Simulation summary

the In$_4$MgPt (100) surface [No. 140] (3.4 Å thick) was studied in vdW-DF2 (remark: doubtful: the k-mesh, or the interpolation on it, may be too coarse), where its vacuum work function equals 4.24 eV.

Within HSEsol, the (0001) surface of MnPt3 [P63/mmc] (4.5 Å film) is found to have a vacuum work function of 5.21 eV.

Within HSEsol, a slab model of the (110) surface of CoGe$_4$Ir$_2$ (around 10 Å in thickness, indices relative to the ordered structure's axes) is found to have a vacuum work function of 4.81 eV.

Within DFT-PBEsol, the Au$_2$In$_2$Sn (10-11) surface [No. 164] (10.1 Å thick) is found to have a vacuum work function of 4.41 eV.

Within DFT-PBEsol, the CoMn$_3$ (110) surface [No. 225] (6.0 Å thick) (remark: doubtful) is found to have a vacuum work function of 4.91 eV.

Within DFT-PBEsol, a slab model of the (110) surface of Co$_2$MgNb (thickness ≈ 11 Å, Ag substituted for the outermost Mg) is found to have a vacuum work function of 4.69 eV.

Within DFT-HSE06, a (100) film of SrPdAl3 (about 13 Å thick, with Mg for the outermost Al) is found to have a vacuum work function of 3.49 eV.

Within HISS, the PuRh$_3$ (111) surface [No. 221] (9.1 Å thick) is found to have a vacuum work function of 3.91 eV.